First-principles data

AM05 predicts that ordered Cd$_{0.5}$Zn$_{0.5}$S (R3m) (uniaxially strained by -2.4% along [0001]) has a volume of 21.7 Å³ per atom.